crystal, space group, theory, compression modulus [GPa]
Pb₂BaS₃, P-3m1, PET-OMat-S (machine-learned potential), 47
ZnNi₂FeN, P4/mmm, SevenNet-l3i5 (machine-learned potential), 202
HfZrSnTe6, P3m1, rVV10, 29
Hf₂La₂O₅Se₂, I4/mmm, GGA-PBEsol, 120
ordered In₀.₂₅Ga₀.₇₅N, Cm, GGA-PBEsol, 170
Ti₃Ge, Pm-3n, HSE06 hybrid DFT, 136
CuRu₂Ta, Fm-3m, BEEF-vdW, 222
Ga₂SrP₂, P6₃/mmc, PET-OMAD-S (machine-learned potential), 59
ordered Rb₀.₅K₀.₅TlCl₂, P2/m, DFT-LDA, 26
ordered Si₀.₅Sn₀.₅, Pmma, r2SCAN meta-GGA, 63
chalcopyrite SnCdAs₂, -, GGA-PBEsol, 55
ordered Sn₀.₄Si₀.₁Ge₀.₅, R3m, PET-OMAD-S (machine-learned potential), 52
Rb2SeBr4, I4/mmm, SevenNet-l3i5 (machine-learned potential), 7
Ti₂La₂O₇, C2/m, GGA-PBEsol, 94
V₂HfS₄Se₂, P-3m1, r²SCAN+rVV10, 37
NbTa₂C₂Si, I4mm, GGA-PBEsol, 209
InGaB2N4, I-42m, GGA-PBEsol, 239
In₂ScYN₄, C2/m, GGA-PBEsol, 181
HgMgLiAs, F-43m, PET-OMat-S (machine-learned potential), 48
VTa2NbC4, Cmmm, PET-MAD-S 1.6 (machine-learned potential), 246
ordered Ge₀.₂₅Si₀.₇₅O₂, Cmmm, GGA-PBEsol, 278
Ge3SeS5, R3, rVV10, 40
ordered Sc₀.₄Ga₀.₂Al₀.₄N, R-3m, PET-MAD-S 1.6 (machine-learned potential), 232
Zn₂PdTi, Pmmn, GGA-PBEsol, 141
Sr5Te2S2Se, C2/m, SevenNet-0 (machine-learned potential), 38
Y6SnSiC2, Fm-3m, HSE06 hybrid DFT, 89
ordered Sn₀.₅Ge₀.₂Si₀.₃, R3m, PET-MAD-S 1.6 (machine-learned potential), 52
YBaSe₂F, P4/mmm, PET-MAD-S 1.6 (machine-learned potential), 58
TiSn₃S₇Te, P3m1, r²SCAN+D3(BJ), 35
ordered HgS₀.₂₅Se₀.₅Te₀.₂₅, P4/mmm, PET-OMat-S (machine-learned potential), 48
Ge₅C₃, Cm, PET-OMat-S (machine-learned potential), 106
TaCsO₃, R-3, MACE-MPA-0 (machine-learned potential), 48